[HSE06] rutile tin dioxide, Si substitutional on Sn, charge +1, spin 1/2, about C2v symmetry, nucleus: Sn with 6 O at 2.03 to 2.24 Å, 2.24 Å from the atom with the most spin, mean of 2 alike: N↑ − N↓ in the atom's Voronoi cell = -0.006 electrons, l = 0 projected spin population in the atom's PAW sphere = -0.003 electrons, spin-up minus spin-down p occupation in the atom's PAW sphere = -0.006 electrons, d-projected spin magnetization within the atom's PAW sphere = -0.002 electrons, atomic f spin population ρf (PAW sphere) = 0.001 electrons
[optB88-vdW//r2SCAN+rVV10] pristine W(110), bis(cyclopentadienyl)dihydridomolybdenum adsorbed on a full inhibitor layer of aniline (bound by aniline → C6H6N* + ½ H2; 2.0 per nm²), 1.48 nm² surface unit cell (remark: not checked against measurements): ΔE_ads for the molecularly adsorbed state (negative = stable) = -1.22 eV